Calculated properties

Crystal & Symmetry & Case & Theory & a-axis length [Å] & c-axis lattice parameter [Å] & Average of the 4 shortest interatomic distances from the doping site [Å] & Relative change in mean atomic volume [%] \\
\hline
Al6PAs2Sb3 & P3m1 & Si substituting for Sb (site 3 of 3), 1 in 12 & r2SCAN & 4.141 & 20.47 & 2.424 & -1.217 \\